(001)-oriented Sr2CaSnTe4 surface (P2/m, monoclinic), terminated by a half layer of SrSn, with 2 Te beneath, from the bulk band edges by HSE => ionisation energy 3.5 eV
AuScO2 (R-3m), (01-12) surface, ending in O over AuSc, from the bulk band edges by r²SCAN => ionisation energy 5.1 eV
(210)-oriented ordered In0.75Al0.25As surface (P-43m, cubic), terminated by a half layer of In, with As beneath, from the bulk band edges by r2SCAN+rVV10 => ionisation energy 5.2 eV
(100)-oriented In2TiO3 surface (Pnma, orthorhombic), O-terminated, with O and In beneath, from the bulk band edges by r2SCAN+U => ionisation energy 4.9 eV
(101)-oriented SrCu2O3 surface (Cmmm, orthorhombic), SrCu2O3-terminated, with SrCu2O3 beneath, from the bulk band edges by r²SCAN => ionisation energy 4.4 eV
(010)-oriented Bi3GaO6 surface (Cmc21, orthorhombic), terminated by 2 O, with O beneath, from the bulk band edges by r²SCAN => ionisation energy 6.3 eV
(100)-oriented HfVF6 surface (C2/m, monoclinic), terminated by a half layer of F, with 2 F and HfV beneath, from the bulk band edges by HSE => ionisation energy 6.0 eV
orthorhombic ZnSb (Pbca), (010) surface, ending in Zn over Sb, from the bulk band edges by HSE => ionisation energy 4.5 eV
(110)-oriented Ca3CuIrO6 surface (C2/c, monoclinic), CaO-terminated, with O beneath, from the bulk band edges by r²SCAN => ionisation energy 3.8 eV
Ge5Si11 (Cm), (001) surface, ending in Ge over Ge and Ge, from the bulk band edges by HSE => ionisation energy 4.7 eV
Sc3AlO6 (R-3), (21-34) surface, ending in ScO over ScO2, from the bulk band edges by r²SCAN => ionisation energy 6.3 eV
ZnCr2SnO6 (R3), (11-20) surface, ending in O over O, O and ZnCr2Sn, from the bulk band edges by r2SCAN+U => ionisation energy 6.8 eV